hybrid DFT (HSE06) predicts that LaSe2Br2 (P-1) has a calculated min. direct gap of 1.53 eV and a calculated SOC-corrected band gap of 1.14 eV.
hybrid DFT (HSE06) gives La3AsO3 (C2/m) a calculated min. direct gap of 1.80 eV and a calculated SOC-corrected band gap of 1.69 eV.